* Rb2KAmCl6 (R-3m, No. 166): r²SCAN+rVV10 Rb 4p electron count per atom (filled states) 6.0, mean energy of the filled rubidium 4p states measured from the valence band edge -10.52 eV, K 3p electron count per atom (filled states) 6.0, mean energy of the filled potassium 3p states measured from the valence band edge -12.55 eV, Am 6d electron count per atom (filled states) 1.9, Am 5f electron count per atom (filled states) 6.3
* CaPdF6 (R-3m): r2SCAN dE_g/dP 2.3 meV/GPa, calculated band-gap deformation potential dE_g/d ln V -0.16 eV, calculated derivative of the smallest direct gap with respect to ln V -0.56 eV, bulk modulus 68.4 GPa
* Ti6GaSn (Pm-3, No. 200): r2SCAN total DOS at the Fermi energy calculated with SOC 0.81 per eV per atom
* Ba2Ag3AlGe4 (P-4m2, No. 115): r2SCAN Ge 4s electron count per atom (filled states) 1.6, occupied Ge 4s band center relative to the Fermi level -8.23 eV, Ge 4p electron count per atom (filled states) 3.3, occupied Ge 4p band center relative to the Fermi level -2.52 eV